Computed values

With DFT (PBEsol), we obtain for a single Mo adatom on Sn-substituted Cu(111) (Sn in 1/4 of the top layer) (remark: not checked against measurements; functionals disagree on its spin; the added element's arrangement is assumed) an adatom migration barrier for hopping in the most favorable direction of 0.442 eV.

Calculations on Ir/Ru(0001) (single adatom) with RPBE (remark: the same calculation in r2SCAN+rVV10 missed its lab check on barriers) yield an adatom migration barrier for hopping in the most favorable direction of 0.510 eV.

Calculations on a single Cu adatom on W(110) with Sb in a quarter of its top layer with RPBE (remark: not checked against measurements; the added element's arrangement is assumed) yield an adatom migration barrier for hopping in the most favorable direction of 0.619 eV and an Ea (exchange mechanism, adatom with surface atom) of 0.727 eV.

With DFT (PBEsol), we obtain for a single Cu adatom on In-substituted Mo(110) (In in 1/4 of the top layer) (remark: not checked against measurements; the added element's arrangement is assumed) an adatom migration barrier for hopping in the most favorable direction of 0.745 eV.

With r²SCAN+rVV10, we obtain for an isolated Mo adatom on 2 ML of pseudomorphic Rh on Ir(111) (remark: not checked against measurements; the slab's magnetism may be an artefact; the added element's arrangement is assumed) an adatom migration barrier for hopping in the most favorable direction of 0.511 eV.